Computed values

BeZn2Se2Te (P3m1)
functional: SCAN
remark: doubtful: it includes the strain energy of another functional's geometry
formation energy: -0.67 eV per atom

TaTi2Cr4Mo (Pmmm)
functional: LAK
remark: doubtful: it includes the strain energy of another functional's geometry
formation energy: 0.46 eV per atom

HfSTe (F-43m)
functional: r²SCAN
formation energy: -1.36 eV per atom

CrPtAl (P63/mmc)
functional: LAK
remark: not the ground state
formation energy: -0.65 eV per atom

BaSrAg2BiSb (Imm2)
functional: r²SCAN
formation energy: -0.82 eV per atom

Cr5Al2CN2 (R-3m)
functional: HSE06
remark: not the ground state; doubtful: it includes the strain energy of another functional's geometry
formation energy: -0.13 eV per atom

TaMoSi2C4 (P3m1), P3m1-type order, 10% pairs of dissimilar atoms
functional: PBEsol
formation energy: 0.14 eV per atom

Rb2CdPb (Cmcm)
functional: r²SCAN
formation energy: -0.27 eV per atom

Li2SnS2Se (Cmc21)
functional: PET-OMAD-S+D3(BJ) (machine-learned potential)
formation energy: -0.94 eV per atom

Mg3Ag4Al (I4/mmm)
functional: r²SCAN
formation energy: -0.19 eV per atom

MoSi4C5 (R3m)
functional: PBEsol
formation energy: -0.05 eV per atom

La6InGe2 (P-62m)
functional: r2SCAN+SOC
formation energy: -0.65 eV per atom

Pb3SnSe4 (C2/m)
functional: HSE06
formation energy: -0.56 eV per atom

Lu2NbVO8 (I-4m2)
functional: r²SCAN
formation energy: -3.31 eV per atom

CrMnPt4Al2 (P4mm)
functional: AM05
remark: doubtful: it includes the strain energy of another functional's geometry
formation energy: -0.62 eV per atom

PtCo4Ni3 (Pmm2)
functional: AM05
remark: doubtful: it includes the strain energy of another functional's geometry
formation energy: 0.00 eV per atom

SrPbW2O8 (I-4)
functional: WC
remark: doubtful: it includes the strain energy of another functional's geometry
formation energy: -2.40 eV per atom

Zn6N (P-31m)
functional: MACE-MPA-0 (machine-learned potential)
formation energy: 0.16 eV per atom

In2Al2NP3 (Pmm2)
functional: r²SCAN
formation energy: -0.53 eV per atom

Fr3RbK2Bi2 (P3m1)
functional: HSE06
remark: doubtful: it includes the strain energy of another functional's geometry
formation energy: -0.38 eV per atom

Cu2CdIn2Se5 (Cm)
functional: PBEsol
formation energy: -0.43 eV per atom

GaSbSe (Cm)
functional: rev-vdW-DF2
formation energy: -0.33 eV per atom

Au4Cu3 (I4/mmm)
functional: PET-MAD-S 1.6 (machine-learned potential)
remark: doubtful: it relaxed to a cell whose proportions differ from the given one's by over 8%
formation energy: -0.02 eV per atom

ordered HfSe0.25S0.75Te (Cm)
functional: vdW-DF-C09
remark: doubtful: it includes the strain energy of another functional's geometry
formation energy: -1.25 eV per atom

ordered AgInTe1.5Se0.5 (Pc)
functional: r²SCAN
formation energy: -0.41 eV per atom

ordered Mg0.5Zn1.5La (P4/mmm)
functional: SevenNet-0 (machine-learned potential)
formation energy: -0.25 eV per atom

Ba3CaRu2Se9 (P-3m1)
functional: LDA
remark: doubtful: it includes the strain energy of another functional's geometry
formation energy: -0.93 eV per atom

Ta2W3 (R-3m)
functional: HSE06
remark: doubtful: it includes the strain energy of another functional's geometry
formation energy: -0.08 eV per atom

Hf2O (P-3m1)
functional: mBEEF
formation energy: -1.82 eV per atom

In2B2As3Sb (Fmm2)
functional: PET-OMat-S (machine-learned potential)
remark: doubtful: it relaxed to a cell whose proportions differ from the given one's by over 8%
formation energy: 0.24 eV per atom

potassium hexafluoroaluminate (I4/mmm)
functional: PBEsol
formation energy: -3.11 eV per atom
experiment: K3AlF6 (I41/a): formation enthalpy = -3358.1 kJ/mol

Sc2RuNi (P4/mmm)
functional: revTPSS
remark: doubtful: it includes the strain energy of another functional's geometry
formation energy: -0.52 eV per atom